{"formula": "gamma-TiAl", "sg": "P4/mmm", "case": "+1.2% biaxial strain in the (100) plane", "xc": "MACE-MPA-0 (machine-learned potential)", "lowest zone-center optical phonon frequency (negative if imaginary) [cm⁻¹]": 216.6}
{"formula": "cristobalite-type boron orthophosphate", "case": "-2% equibiaxial strain in (001)", "xc": "PBE+D3(BJ)", "strain energy per atom [meV per atom]": 2.319, "mean in-plane stress (negative in compression) [GPa]": -1.725}
{"formula": "Pb4Zr2Sb2O13", "sg": "Imm2", "case": "at 9 GPa", "xc": "r2SCAN", "average volume per atom [A^3/atom]": 13.8}
{"formula": "HfZr3O8", "sg": "I4/mmm", "xc": "LDA", "calculated energy gap [eV]": 3.25}